Calculations on the gas-phase reaction Te(OMe)2 + H2O → Te(OH)(OMe) + MeOH with ωB97M-V//PBE0-D3(BJ) (remark: not checked against measurements; the barrier from the reactants' complex may be much higher) yield an activation enthalpy at 298 K (one step, from separated reactants) of 49.7 kJ/mol, a Gibbs energy of activation at 298 K and 1 bar (one step, from separated reactants) of 97 kJ/mol, a Gibbs energy of activation at 500 K and 1 bar (one step, from separated reactants) of 129 kJ/mol and a Gibbs energy of activation at 700 K and 1 bar (one step, from separated reactants) of 160 kJ/mol.
With r2SCAN, we obtain for a near-interface O vacancy in the nitrided SiO2/4H-SiC system on the polar (0001) and (000-1) faces (in amorphous SiO2, 3.0 Å from interface 1 (nitrided SiO2 on Si-face 4H-SiC(0001)), site bonded to 2 Si) (remark: one site in one model; a metastable level in HSE06; the same calculation in HSE06 missed its lab check) a transition level above valence band of 4H-SiC (+1/0) of 0.16 eV.
Calculations on the reaction O-H* + O-SiH(NMe2)2* → (O)2SiH(NMe2)* + HNMe2 (later ligand exchange; following O-H* + SiH(NMe2)3 → O-SiH(NMe2)2* + HNMe2; the grafted Si is bonded to one O of the surface) on amorphous InGaZnO4 with a surface OH concentration of 6.9 per nm² (cell cross-section 1.16 nm² parallel to the surface) with r2SCAN+rVV10 (remark: one patch of a glass that a learned potential made) yield a zero-point correction to the activation barrier of 0.01 eV.
With r2SCAN on r2SCAN+rVV10 geometries, we obtain for a C atom (bonded to 3 H and C) of intact adsorbed EtCOOH on bare Rh(111) (coverage 1.01 per nm²) a Bader charge of C (ground state) of 0.04 e.
With r2SCAN, we obtain for Mn at the Σ5 (310)[001] symmetric tilt grain boundary in bcc Mo (one solute atom per 0.78 nm²) (remark: not checked against measurements) a free-surface segregation energy from a substitutional site in bulk Mo (negative if bound) (solute at its most stable site on either fracture surface) of -1.23 eV.
Calculations on gaseous LaI3 (name: lanthanum triiodide) with PBE0-D3(BJ)//ωB97X-D3(BJ) yield a vertical ionization energy of 9.08 eV.
With ωB97M-V//ωB97X-D3(BJ), we obtain for the gas-phase dissociative ionization e⁻ + Si(SiMe3)Cl2 → SiCl2 + SiMe3⁺ + 2 e⁻ (remark: not checked against measurements) a thermochemical threshold energy at 0 K of 7.74 eV.
Calculations on the N–H complex (N_O–H_i) in Hf1 O4 Si1 (I4_1/amd, no. 141) (charge +1, spin 1/2, about C1 symmetry, nucleus: Si with 3 O at 1.60 to 1.61 Å and 1 N at 1.75 Å, 1.75 Å from the atom with the most spin) with PBEsol on HSE06 geometries (remark: this charge is never the stable one; the isotropic part lacks core polarization) yield an isotropic ²⁹Si hyperfine coupling a of 24.2 MHz and an axial ²⁹Si hyperfine coupling b (A∥ = a + 2b) of -0.25 MHz.